First-principles data

formula; symmetry; functional; elastic modulus C33 [GPa]; elastic modulus C44 [GPa]; VRH Poisson's ratio; longitudinal wave velocity of the polycrystalline aggregate [km/s]; transverse acoustic velocity v_T in polycrystalline form [km/s]; Debye temperature Θ_D from the average sound velocity [K]
TaAu4; I4/mmm; r²SCAN; 199.0; 45.88; 0.394; 3.451; 1.443; 187.3